Calculated properties

compound	symmetry	system	functional	remark	electron affinity χ [eV]
TiSn3S2Se6	-	Te substituting for S (next to 2 Sn and 1 Ti) in a sheet, 12.5% Te	HSE06	-	5.64
Zr2TiS6	C2/m	sheet, 1 layer	LDA	-	5.80
indium aluminum arsenide (In₂Al₃As₅)	Cm	(010) surface plane, 6.2-Å-thick slab	mBEEF	-	4.86
Co2P2O7	P21/c	(010) surface, 14.5 Å film	PBEsol	not the ground state	5.47
Sn₂HfS₄Se₂	C2/m	two-dimensional structure, 2 monolayers	r2SCAN+D3(BJ)	-	5.53
Hf2Sn3Se10	C2/m	sheet, 1 layer	r2SCAN+D3(BJ)	-	5.82
SnCdSCl₂	Cmcm	two-dimensional structure, 1L	TASK	-	2.30
O3-TiNaS₂(112̄0) surface	R3̄m	6.9-Å-thick slab	HSE06	doubtful	3.65
ZnPbSeTe	-	indium-on-lead substitution (In_Pb) in a sheet, 1-in-9 replacement	HSE06	doubtful	5.04
Th₂N₂S(112̄0) surface	P3̄m1	8.0-Å-thick slab	r²SCAN	-	1.88
monoclinic Cu₂SiS₃(010) surface	Cc	16.6-Å-thick slab	LDA	-	4.81
Zn₄HgSeTe₄(112̄0) surface	R3m	4.3-Å-thick slab	WC	-	3.11